Calculated properties

| Formula | Space group | Functional | Result |
|---|---|---|---|
| YbYV2O8 | I-4m2, No. 119 | DFT-r2SCAN | VB1–VB2 splitting in the spin channel of the VBM 0.00 eV |
| GdBiCuO4 | I4mm | r2SCAN+rVV10 | VB1–VB2 splitting in the spin channel of the VBM 0.74 eV |
| GdBiO3 | R-3, No. 148 | DFT-r2SCAN | VB1–VB2 splitting in the spin channel of the VBM 0.09 eV |
| Sr3CuIrO6 | C2/c | DFT-r2SCAN | VB1–VB2 splitting in the spin channel of the VBM 0.18 eV |
| BiFe(BO3)2 | R-3, No. 148 | r2SCAN+U | VB1–VB2 splitting in the spin channel of the VBM 0.19 eV |
| Cs2GdHoSe4 | P-3m1, No. 164 | r2SCAN+rVV10 | VB1–VB2 splitting in the spin channel of the VBM 0.00 eV |
| CaInMo2O8 | I-4, No. 82 | r2SCAN+U | VB1–VB2 splitting in the spin channel of the VBM 2.01 eV |
| Tl2OsCl4F2 | C2/m | r2SCAN+rVV10 | VB1–VB2 splitting in the spin channel of the VBM 0.45 eV |
| CaMnSn2Br8 | P2/m, No. 10 | r2SCAN+U+rVV10 | VB1–VB2 splitting in the spin channel of the VBM 0.05 eV |
| Rb2AgF6 | C2/m, No. 12 | DFT-r2SCAN | VB1–VB2 splitting in the spin channel of the VBM 0.95 eV |
| NaO3 | Imm2 | DFT-r2SCAN | VB1–VB2 splitting in the spin channel of the VBM 0.81 eV |
| C22H30MnN12O8 | P-1 | r2SCAN+rVV10 | VB1–VB2 splitting in the spin channel of the VBM 0.36 eV; ΔE to VB top of opposite spin 1.72 eV |